compound, symmetry, functional, energy of mixing from BaSnO3 and BaZrO3 in the Pm-3m structure [meV/atom]
Ba3Zr2SnO9, P-3m1, PBEsol, -21.00